compound & symmetry & case & theory & remark & result \\
\hline
orthorhombic In3BSbAs3 & Amm2 & - & LDA & - & atomic volume 24.7 Å3/atom \\
orthorhombic Ca2Nb2O7 (calcium pyroniobate) & Cmc2_1 & keeping the Sr2Nb2O7 lattice & SevenNet-0 (machine-learned potential) & without LO-TO splitting & maximum zone-center phonon frequency (no LO-TO splitting) 866 cm⁻¹ \\
tetragonal NaClF & I4/mmm & - & PBEsol & without LO-TO splitting & maximum zone-center phonon frequency (no LO-TO splitting) 476 cm⁻¹ \\
Pb3S2Br2 & C2/m & - & mBEEF & - & atomic volume 33.7 Å3/atom \\